Calculated properties

| Crystal | Symmetry | System | Method | Remark | Result |
|---|---|---|---|---|---|
| amorphous TiO2 with 4.1 OH per nm² | - | reaction Ru(tmm)(CO)3 → Ru(tmm)(CO)2* + CO (Ru(tmm)(CO)3 = tricarbonyl(trimethylenemethane)ruthenium) at a full inhibitor layer of pyridine (bound by pyridine + H* → C5H6N*; 1.4 per nm²), less one molecule per cell,, 1.46 nm² cell, gas at 10 Pa | transition-state theory on HSE06-D3(BJ)//r2SCAN+rVV10 | not checked against measurements; an unconfirmed saddle; one patch of a glass that a learned potential made; with estimated vibrations | lg(k/s⁻¹) for the reaction starting from the adsorbed state, 250 °C -4.5 |
| Ru | P63/mmc | interstitial H, most stable site, H next to 6 Ru | r2SCAN | - | Bader charge on H -0.20 e; QTAIM atomic basin volume of H 2.4 Å³ |
| Co_Al substitution at the Σ3 (111)[11̄0] STGB in CsCl-type RuAl | - | boundary loaded with 1.62 solute atoms per nm² | RPBE | not checked against measurements | energy of segregation from the same kind of site in bulk RuAl to the most stable site (negative if bound) -0.21 eV |
| B at the [11̄0]-tilt Σ3 (111) symmetric grain boundary in bcc W | - | boundary loaded with 1.44 solute atoms per nm² | r2SCAN | this method missed its lab check | segregation energy at the most stable site, relative to the most stable site in bulk W (negative = bound) -3.57 eV |
| amorphous indium gallium zinc oxide with an atomic ratio of In:Ga:Zn = 5:1:3 | - | In atom (with a share of the trapped electrons; neighbours O at 2.22, 2.22, 2.24 and 2.24 Å; nearest metal In at 2.75 Å; 3.97 Å from the defect) at interstitial H (charge -1; as a hydroxyl; nearest metals Zn at 2.6 Å, In at 2.6 Å, Zn at 3.0 Å, In at 3.0 Å and In at 3.2 Å) | r2SCAN ΔSCF | not checked against measurements; a learned potential made the glass; it may ionize in a larger cell; metals trap two of the electrons, and in HSE06 such forms are almost never as stable as charge +1; includes a lasting rearrangement of the glass; without the cell's charged background, about 0.2 eV higher per unit of positive charge | In 3d binding energy relative to the average for indium in the defect-free film -0.33 eV |
| the gas-phase ion-pair formation e⁻ + RhF → Rh⁺ + F⁻ + e⁻ | - | - | ωB97M-V//ωB97X-D3(BJ) | not checked against measurements; an atom's spin-orbit lowering may be too small | thermochemical threshold E_th(0 K) 8.01 eV |
| the reaction Mo(N(CH3)2)* + O* → Mo(CH3NCH2)* + OH* on Mo(110) | - | - | r2SCAN+rVV10//rev-vdW-DF2 | the same calculation in rev-vdW-DF2 missed its lab check | transition-state energy relative to the separately adsorbed reactants 1.49 eV |
| amorphous InGaZnO₄ with a low mass density of 5.24 g cm⁻³ | - | Zn atom (bonded to 4 O at 1.90 to 2.23 Å), defect-free quenched configuration #4 | r2SCAN | such values missed their lab check; a learned potential made the glass | ⁶⁷Zn quadrupole coupling C_Q (eQV_zz/h) 34.6 MHz; asymmetry parameter of the nuclear quadrupole interaction 0.60 |
| product complex of the gas-phase ligand exchange Ru(Me-amd)2(CO)2 + SiH2Cl2 → Ru(Me-amd)Cl(CO)2 + SiH2ClN(C(CH3)(NCH3))(CH3) | - | singlet; Me-amd: N,N'-dimethylacetamidinate | PBE0-D3(BJ)//ωB97X-D3(BJ) | not checked against measurements | ΔH(298 K) relative to separated reactants -48.1 kJ mol⁻¹ |
| clean Si-Co-Si trilayer-terminated CoSi₂(111) | - | C atom (bonded to O and 2 C, and to Si of the surface) of intact adsorbed acetone, coverage = 0.91/nm2 | RPBE ΔSCF on r2SCAN+rVV10 geometries | its lab check passed, but had no case like this; a bond of the surface opens | BE(C 1s) relative to the Fermi edge with single-line experimental calibration 285.13 eV |
| m-zirconia | - | N_O center, charge +2, spin 1/2, on the O site with 3 Zr at a mean 2.09 Å, about C1 symmetry, nucleus: O with 3 Zr at 2.07 to 2.18 Å, 2.63 Å from the atom with the most spin | HSE06 | - | isotropic hyperfine interaction with the oxygen-17 nucleus -4.86 MHz; oxygen-17 anisotropic hyperfine constant b, defined by A∥ = a + 2b -4.76 MHz; integrated spin magnetization in the atom's Voronoi volume 0.029 electrons; PAW-sphere s spin population of the atom 0.001 electrons; p contribution to the site's PAW-sphere spin magnetisation 0.023 electrons |
| AlN(0001) (initially 0.75 ML NH₂ + 0.25 ML NH₃ filling the Al top sites) with 9.0 Cl atoms per nm² in place of NH₂ | - | periodic surface cell, 1.00 nm² in area | RPBE//r2SCAN+rVV10 | the polar slab has an unscreened field | surface-modification-induced change in vacuum level relative to the electrostatic potential at the slab center 2.09 eV |
| electron-induced heterolytic cleavage CH₃CF₃ → CF₃CH₂⁺ + H⁻ with isomerization of the cation in the gas phase | - | parent molecule: 1,1,1-trifluoroethane | PBE0-D3(BJ)//ωB97X-D3(BJ) | not checked against measurements | thermochemical threshold E_th(0 K) 12.71 eV |
| first transition state in the aqueous cleavage of the Si-Si bond of SiH(SiH3)F-SiH3 (a cluster model of silicon) by water | - | 3 further explicit waters, in pure water, associative path; at this point: Si-O forms and 2 H transfers | ωB97M-V/SMD//B3LYP-D4 | - | Si–Si(leaving group) Wiberg bond index 0.95; IAO atomic charge at the Si centre 0.73 e; IAO atomic charge on the departing Si atom 0.32 e; Wiberg index of the developing Si···O bond 0.51 |
| an isolated pair of neutral Li and Rh atoms | - | lowest electronic state found, relative to the separate atoms | scalar-relativistic PBE0 | not checked against measurements | interatomic potential at 0.35 Å 807.6 eV; interatomic potential at 0.4 Å 565.9 eV; interatomic potential at 0.45 Å 404.6 eV; interatomic potential at 0.5 Å 295.2 eV; interatomic potential at 0.6 Å 166.2 eV; interatomic potential at 0.7 Å 98.33 eV |
| reaction Rh(CH2CHCCH2)(Cp)* → Rh(Cp)* + CH2CHCCH2* on Rh(111) | - | - | harmonic transition-state theory on r2SCAN+rVV10//rev-vdW-DF2 | the same calculation in rev-vdW-DF2 missed its lab check on barriers; the slab's lower magnetic state isn't used | log10 k_fwd (s⁻¹) at 200 °C 11.9; log10 k_fwd (s⁻¹) at 300 °C 12.1; log10 k_fwd (s⁻¹) at 400 °C 12.2; log₁₀(k_−1/s⁻¹), reverse step, per site with θ = 1 for each reacting adsorbate, T = 300 °C 11.3 |
| corundum (alumina) | - | (V_Al + Hᵢ) complex, charge -1, spin 1/2, about C1 symmetry, nucleus: Al with 6 O at 1.82 to 1.98 Å, 1.93 Å from the atom with the most spin | HSE06 | the isotropic part lacks core polarization | ²⁷Al isotropic hyperfine coupling constant -23.4 MHz; ²⁷Al anisotropic hyperfine constant b (A∥ = a + 2b) 1.13 MHz |
| gaseous ZnMe(StBu)⁺ | - | doublet, cation of: (tert-butanethiolato)(methyl)zinc | ωB97X-D3(BJ) | - | Hirshfeld charge on Zn 0.56 e; Hirshfeld partial charge on the methyl (Me) ligand -0.09 e; Hirshfeld charge on the tert-butanethiolato ligand 0.53 e; Hirshfeld spin population on the Zn atom 0.04; spin population on the CH₃ ligand from Hirshfeld analysis 0.00; Hirshfeld spin population on the tert-butanethiolato ligand 0.97 |
| CH4 adsorbed on hydroxylated wurtzite ZnO(10-10), with 3.0 terminal OH, 3.0 bridging OH and 3.0 H2O per nm² | - | coverage 0.75 per nm², intact | ωB97M-V//r2SCAN+rVV10 | not checked against measurements | adsorption energy E_ads (negative = exothermic) -0.21 eV |
| Cd⁺ production in the gas phase through e⁻ + CdF → Cd⁺ + F + 2e⁻ | - | - | B2GP-PLYP-D3(BJ)//ωB97X-D3(BJ) | not checked against measurements | thermochemical threshold E_th(0 K) 11.30 eV |
| electron-induced fragmentation of gas-phase MoO into O⁺, a neutral molybdenum atom and 2 outgoing electrons | - | - | r2SCAN-D4//ωB97X-D3(BJ) | not checked against measurements | thermochemical threshold E_th(0 K) 19.03 eV |
| Si(110), with one H on each top Si atom, after adsorbing 3.2 H per nm² | - | 1.25 nm² cell | r2SCAN+rVV10 | a rebuilt layer, which a real surface needn't reach; this method missed its lab check on level shifts | surface-modification-induced change in vacuum level relative to the electrostatic potential at the slab center 0.04 eV |
| amorphous phase of Y₂Si₂O₇ | - | reaction Y-O + HF → Y-F + H-O of one molecule with one Y-O bond, at one 2.26 Å bond picked for a low transition state and for a low product, with the attacked Y bonded to 8 O, and the leaving O to 1 Si and 2 Y at angles of 98° and 141° to the bond, before the molecule comes | r2SCAN+rVV10 | a learned potential made the glass | net atomic charge on the attacked Y (Bader) 2.32 e; partial charge (Bader) on the leaving O -1.56 e |
| SiO₂ (amorphous, surface OH: 4.1 nm⁻²) | - | gain peak (mostly the O-H stretch of hydrogen-bonded OH bonded to Hf and Si) in the infrared difference spectrum (after less before, reacting groups only, field normal to the surface, 20 cm-1 line width) of the step O-H* + HfCl4 → O-HfCl3* + HCl, computational cell 1.5 nm² in area | r2SCAN+rVV10 | not checked against measurements; one small patch, and a learned potential made the glass; the product may have lower forms | infrared intensity per cell of a single line as high as the gain peak 94 km/mol |
| 4H-SiC | P63mc | Ca on Si's site, on the quasi-cubic site of Si, net spin 2 μB at charge 0 and 1 μB at charge -1 | HSE06 | the spin is unsure | (−1/0) thermodynamic transition level above the valence band edge 1.07 eV; (−1/0) thermodynamic transition level below the conduction band edge 2.07 eV |
| H/Si(001)-(2×1) surface | - | reaction SiH3CH3(g) + H* → SiH2CH3* + H2(g) (exchange with a surface group; the two bonds swap partners) at a surface Ge atom next to Ge, simulation box cross-sectional area: 2.36 nm2 | r2SCAN+rVV10 | its k-points omit Γ, so the gap may be too wide | position of the slab's highest filled level on the vacuum scale prior to the reaction step -5.38 eV; slab ε_LUMO referenced to the vacuum level (before reaction) -3.39 eV; highest occupied level of the slab relative to the vacuum level after the reaction and removal of any gaseous product -5.25 eV |
| amorphous Ga-Zn oxide (Ga:Zn = 5:1) | - | O atom (neighbours Ga at 1.84 Å (which has 4 O), Ga at 1.87 Å (4 O), Ga at 1.93 Å (5 O)), defect-free, quenched sample 2 | r2SCAN ΔSCF | not checked against measurements; a learned potential made the glass | O 1s binding energy relative to the average for oxygen in the defect-free film 0.10 eV |
| monoclinic HfO2 | P21/c | Al on Hf's site, charge +1 | HSE06 | rough, as a distortion around the defect is nearly unstable | Al self-force constant along the softest principal axis 11.4 eV/Å²; middle eigenvalue of the on-site force-constant matrix of Al 21.0 eV/Å²; maximum principal value of the onsite force-constant tensor Φ_ii of the aluminum atom 24.3 eV/Å² |
| one K atom on free-standing pristine monolayer 1H-MoS2 | - | where it lands | r2SCAN+rVV10 | - | Bader charge of K 0.90 e; d_min(K–S) 3.10 angstrom |
| surface reaction SiH₃CH₂CHCH₂_ads → SiH₂CH₂CHCH₂_ads + H_ads on NiSi(111), Ni/Si termination | - | - | rev-vdW-DF2 | not checked against measurements | ΔE_rxn (species adsorbed separately) -0.97 eV |
| electron-attachment-induced fragmentation of vapor-phase AsHF₂ into AsHF⁻ and neutral F | - | - | CCSD(T)//ωB97X-D3(BJ) | not checked against measurements | thermochemical threshold E_th(0 K) 3.44 eV |
| amorphous indium gallium zinc oxide with an atomic ratio of In:Ga:Zn = 10:1:1 | - | In atom (neighbours O at 2.10, 2.16, 2.17 and 2.36 Å; H at 1.85 Å; nearest metal Zn at 2.96 Å; 1.85 Å from the defect) at an O vacancy holding one H (charge -1; as H on metal; the missing O was bonded to 3 In and 1 Zn; nearest metals In at 1.7 Å, In at 2.0 Å, In at 2.3 Å, In at 3.5 Å and In at 3.9 Å) | r2SCAN ΔSCF | not checked against measurements; a learned potential made the glass; it may ionize in a larger cell; metals trap two of the electrons, and in HSE06 such forms are almost never as stable as charge +1; without the cell's charged background, about 0.2 eV higher per unit of positive charge | In 3d binding energy relative to the average for indium in the defect-free film 0.18 eV |